First-principles data

reaction [Fe(H2O)6]²⁺ + C3H4N2 ⇌ [Fe(C3H4N2)(H2O)5]²⁺ + H2O in aqueous solution, ligand, in any protonation state: pyrazole by PBE0-D3(BJ)/SMD//B3LYP-D4 with no outer waters (remark: the same calculation in ωB97M-V/SMD missed its lab check; the method's mean absolute error on like measurements is 8.8 log units) -> log10 K_assoc at T = 25 °C 2.2
the aqueous equilibrium [In(H2O)6]³⁺ + C7H5O2⁻ ⇌ [In(C7H5O2)(H2O)5]²⁺ + H2O, ligand, in any protonation state: benzoate by r2SCAN-D4/SMD//B3LYP-D4 with no outer waters (remark: the same calculation in ωB97M-V/SMD missed its lab check; the method's mean absolute error on like measurements is 8.8 log units) -> log10 K_assoc at T = 25 °C 13.1
solution-phase equilibrium C5H7O2⁻ + [Pd(H2O)4]²⁺ ⇌ [Pd(C5H7O2)(H2O)2]⁺ + 2 H2O (solvent: water), ligand, in any protonation state: acetylacetonate by PBE0-D3(BJ)/SMD//B3LYP-D4 with no outer waters (remark: the same calculation in ωB97M-V/SMD missed its lab check; the method's mean absolute error on like measurements is 8.8 log units; a structure keeps a stray imaginary mode) -> log10 K_assoc at T = 25 °C 29.0
reaction [In(H2O)6]³⁺ + C3H3N2⁻ ⇌ [In(C3H4N2)(OH)(H2O)4]²⁺ + H2O in aqueous solution, ligand, in any protonation state: imidazole by PBE0-D3(BJ)/SMD//B3LYP-D4 with 12 explicit outer waters (remark: the same calculation in ωB97M-V/SMD missed its lab check; the method's mean absolute error on like measurements is 2.2 log units) -> log10 K_assoc at T = 25 °C 15.7
aqueous equilibrium [GeF3]⁻ + F⁻ ⇌ [GeF4]²⁻ by DLPNO-CCSD(T)/CBS//B3LYP-D4 plus ωB97M-V/SMD solvation with no outer waters (remark: the same calculation in ωB97M-V/SMD missed its lab check; the method's mean absolute error on like measurements is 9.5 log units) -> log10 K_assoc at T = 25 °C -4.1
aqueous equilibrium [AgI(H2O)] + I⁻ ⇌ [AgI2(H2O)]⁻ by PBE0-D3(BJ)/SMD//B3LYP-D4 with 12 explicit outer waters (remark: the same calculation in ωB97M-V/SMD missed its lab check; the method's mean absolute error on like measurements is 2.2 log units) -> log10 K_assoc at T = 25 °C 5.5
aqueous-phase reaction [Mn(H2O)6]²⁺ + C2H7NO → [Mn(C2H7NO)(H2O)4]²⁺ + 2 H2O, ligand, in any protonation state: ethanolamine by ωB97M-V/SMD//B3LYP-D4 with no outer waters (remark: this method missed its lab check; the method's mean absolute error on like measurements is 8.1 log units) -> log10 K_assoc at T = 25 °C 4.6, standard free energy of reaction (ΔG°_r, 25 °C) -26.1 kJ mol⁻¹
reaction [Fe(H2O)6]²⁺ + C6H4N3⁻ ⇌ [Fe(C6H4N3)(H2O)5]⁺ + H2O in aqueous solution, ligand, in any protonation state: benzotriazole by ωB97M-V/SMD//B3LYP-D4 with no outer waters (remark: this method missed its lab check; the method's mean absolute error on like measurements is 8.1 log units) -> log10 K_assoc at T = 25 °C 5.7, standard free energy of reaction (ΔG°_r, 25 °C) -32.3 kJ mol⁻¹